With LAK with a full core hole on r²SCAN geometries, we obtain for an O atom (neighbours Ga at 1.80 Å (which has 4 O), Ga at 1.86 Å (4 O), In at 2.38 Å (6 O)) in amorphous InGaZnO4 (cooled at 270 K/ps) (defect-free, quenched sample 1, 1 eV broadening, energy scale calibrated to ZnO's measured peak) (remark: such values missed their lab check; a learned potential made the glass) an E_onset (O K-edge, σ = 0.25 Mb) of 532.28 eV, an O K-edge XAS centroid (528–548 eV) of 538.63 eV, a photon energy of the 1st of 3 absorption maxima at the oxygen K edge of 534.6 eV, an O K-edge XAS peak position (peak 2 of 3) of 539.1 eV and an O K-edge absorption peak energy (3rd of 3 peaks) of 542.5 eV.
With ωB97M-V//r²SCAN+rVV10 with a CCSD(T) cluster correction, we obtain for the etch step (*NH)3SiF + HF(g) → (*NH)2SiF2 + *NH2 (HF breaking the Si-N back bond; NH in place of three of the site's O neighbours) on α-cristobalite SiO2(101) with 4.9 Q3 silanols per nm² (surface area of 1.63 nm² per cell) (remark: r2SCAN+rVV10 missed its lab check on barriers) a ΔE‡ relative to the adsorbed state of 1.25 eV, a transition-state energy relative to the separated reactants of 0.64 eV and a backward reaction barrier of 1.11 eV.